r2SCAN+rVV10 gives V3S2Te4 (space group P3m1) an electronic DOS in a window of about ±0.2 eV centered on the Fermi energy of 0.314 states/eV per atom, a spin polarization near the Fermi level of 18.24 % and a max. atomic spin moment ms of 1.349 μB.
SCAN predicts that Ag2F3 (space group R-3c) (initial space group R-3) has an electronic DOS in a window of about ±0.2 eV centered on the Fermi energy of 0.422 states/eV per atom and a total energy with respect to the R-3c structure of 0.00 meV atom⁻¹.
v2-sregTM predicts that MoPtSe2Te2 (space group P-3m1) (on the lattice of HfPtSe2Te2) (remark: doubtful: the average over energy may be far from the value at the Fermi level itself, and can even change the other way) has an electronic DOS in a window of about ±0.2 eV centered on the Fermi energy of 0.451 states/eV per atom.
PBEsol predicts that Zr2FeN (space group P63/mmc) has an electronic DOS in a window of about ±0.2 eV centered on the Fermi energy of 0.472 states/eV per atom, a spin polarization near the Fermi level of -7.30 %, a max. atomic spin moment ms of 1.188 μB, a M_orb for the most magnetic atomic species of 0.020 μB, a Hill shear modulus of 79.45 GPa and an E_Hill of 206.5 GPa.
r2SCAN gives Pt2Si (space group I4/mmm) (+3.6% biaxial strain in the (100) plane, other dimensions held) an electronic DOS in a window of about ±0.2 eV centered on the Fermi energy of 0.244 states/eV per atom, an average Fermi velocity of 11.09 10⁵ m/s, a strain energy of 53.39 meV atom⁻¹ and a half-trace of the in-plane stress tensor (compression negative) of 13.93 GPa.
SOGGA predicts that PdNiInSn (space group P4mm) (-3.6% strain applied along the [001] axis) has an electronic DOS in a window of about ±0.2 eV centered on the Fermi energy of 0.366 states/eV per atom, an average Fermi velocity of 6.670 10⁵ m/s, a strain energy of 12.63 meV atom⁻¹ and a uniaxial normal stress (compression negative) of -6.823 GPa.
optB86b-vdW gives Mg2NiGaO6 (space group R3) (remark: doubtful: the average over energy may be far from the value at the Fermi level itself, and can even change the other way) an electronic DOS in a window of about ±0.2 eV centered on the Fermi energy of 0.569 states/eV per atom and a spin polarization near the Fermi level of -74.46 %.
HSE06 predicts that CV2 (space group P-3m1) has an electronic DOS in a window of about ±0.2 eV centered on the Fermi energy of 0.324 states/eV per atom, an average Fermi velocity of 2.788 10⁵ m/s, a Hill shear modulus of 80.05 GPa, an E_Hill of 218.1 GPa, an elastic stiffness coefficient c11 of 462.6 GPa and an elastic stiffness coefficient c12 of 215.5 GPa.
r2SCAN+SOC gives SrAg2Pt (space group Cmcm) an electronic DOS in a window of about ±0.2 eV centered on the Fermi energy of 0.324 states/eV per atom.
LAK gives TiHfN2 (space group R-3m) (at a pressure of 4 GPa) an electronic DOS in a window of about ±0.2 eV centered on the Fermi energy of 0.382 states/eV per atom and an average Fermi velocity of 6.571 10⁵ m/s.
HSE06 gives Ba2RuPbS6 (space group P4/mmm) (at a pressure of 4 GPa) an electronic DOS in a window of about ±0.2 eV centered on the Fermi energy of 0.150 states/eV per atom and a max. atomic spin moment ms of 2.118 μB.
AM05 gives Pb2MgReO6 (space group Fm-3m) an electronic DOS in a window of about ±0.2 eV centered on the Fermi energy of 0.368 states/eV per atom.
PBEsol gives HfMgTi2Sb2 (space group I4mm) (remark: doubtful: the average over energy may be far from the value at the Fermi level itself, and can even change the other way) an electronic DOS in a window of about ±0.2 eV centered on the Fermi energy of 0.898 states/eV per atom.
r2SCAN+rVV10 gives TiCo4Al3 (space group P4/mmm) ((110) plane strained biaxially by +2.4%) an electronic DOS in a window of about ±0.2 eV centered on the Fermi energy of 0.556 states/eV per atom.
PBEsol gives CdScBi (space group P4/nmm) an electronic DOS in a window of about ±0.2 eV centered on the Fermi energy of 0.582 states/eV per atom.
AM05 predicts that Hf2MoC2N (space group Imm2) has an electronic DOS in a window of about ±0.2 eV centered on the Fermi energy of 0.365 states/eV per atom.
r2SCAN predicts that Pt4Cd3Al (space group I4/mmm) has an electronic DOS in a window of about ±0.2 eV centered on the Fermi energy of 0.211 states/eV per atom, a Hill shear modulus of 59.69 GPa, an E_Hill of 160.2 GPa, an elastic stiffness coefficient c11 of 224.4 GPa, an elastic stiffness coefficient c12 of 140.9 GPa and an elastic stiffness coefficient c13 of 138.3 GPa.
PBEsol predicts that MnNi5P (space group P4/mmm) has an electronic DOS in a window of about ±0.2 eV centered on the Fermi energy of 0.424 states/eV per atom, a spin polarization near the Fermi level of 60.69 %, a max. atomic spin moment ms of 3.323 μB, a magnetocrystalline anisotropy energy (MAE, easy axis positive) of -0.008 meV atom⁻¹, a magnetocrystalline anisotropy energy density (positive for an easy axis) of -0.118 MJ/m³ and a M_orb for the most magnetic atomic species of 0.013 μB.
LDA gives TaWS2Se2 (space group R3m) an electronic DOS in a window of about ±0.2 eV centered on the Fermi energy of 0.444 states/eV per atom.
HSE06 gives SmPt2Zn2 (space group P4/mmm) ((110) plane strained biaxially by +0.8%) an electronic DOS in a window of about ±0.2 eV centered on the Fermi energy of 0.704 states/eV per atom and a spin polarization near the Fermi level of 53.99 %.
PBEsol gives Mn2SiGe (space group P21) (+1.6% equibiaxial strain in (001), other strain components zero) an electronic DOS in a window of about ±0.2 eV centered on the Fermi energy of 0.736 states/eV per atom, a spin polarization near the Fermi level of -37.02 %, a max. atomic spin moment ms of 1.138 μB, a strain energy of 9.173 meV atom⁻¹ and a half-trace of the in-plane stress tensor (compression negative) of 7.372 GPa.
WC predicts that Hg2SnSiAs4 (space group I-42m) has an electronic DOS in a window of about ±0.2 eV centered on the Fermi energy of 0.144 states/eV per atom.
PBEsol predicts that Zn2Sn2BiAsSb2 (space group P1) has an electronic DOS in a window of about ±0.2 eV centered on the Fermi energy of 0.042 states/eV per atom.
LDA+SOC gives VFe2 (space group I4/mmm) (remark: doubtful) an electronic DOS in a window of about ±0.2 eV centered on the Fermi energy of 0.780 states/eV per atom, a max. atomic spin moment ms of 1.939 μB and a largest absolute orbital contribution to an atom's magnetic moment of 0.044 μB.
HSE06 gives Mo2Mn (space group I4/mmm) (in the unit cell of Nb2Mn) an electronic DOS in a window of about ±0.2 eV centered on the Fermi energy of 0.666 states/eV per atom, a spin polarization near the Fermi level of 6.56 % and a max. atomic spin moment ms of 4.022 μB.
SCAN+rVV10 predicts that Sb3Se2S2 (space group C2/m) has an electronic DOS in a window of about ±0.2 eV centered on the Fermi energy of 0.305 states/eV per atom.
r2SCAN gives HfZrTiRuN4 (space group P2/m) (+4.5% equibiaxial strain in (001), other strain components zero) an electronic DOS in a window of about ±0.2 eV centered on the Fermi energy of 0.791 states/eV per atom, a strain energy of 74.32 meV atom⁻¹ and a half-trace of the in-plane stress tensor (compression negative) of 22.49 GPa.
LDA predicts that TiPdGe (space group P-62m) (+2% strain applied along the [1-100] axis) has an electronic DOS in a window of about ±0.2 eV centered on the Fermi energy of 0.516 states/eV per atom.
optB86b-vdW gives In2AsAl2P5 (space group I-4m2) an electronic DOS in a window of about ±0.2 eV centered on the Fermi energy of 0.104 states/eV per atom.
LAK gives RuCoIr6 (space group P4/mmm) (at a pressure of 10 GPa) an electronic DOS in a window of about ±0.2 eV centered on the Fermi energy of 1.007 states/eV per atom.
r2SCAN predicts that Ir3CuAl6 (space group P3m1) has an electronic DOS in a window of about ±0.2 eV centered on the Fermi energy of 0.379 states/eV per atom.
LDA predicts that OsRuRh8 (space group P2/m) (-2% biaxial strain in the (100) plane) (remark: doubtful: the average over energy may be far from the value at the Fermi level itself, and can even change the other way) has an electronic DOS in a window of about ±0.2 eV centered on the Fermi energy of 1.128 states/eV per atom.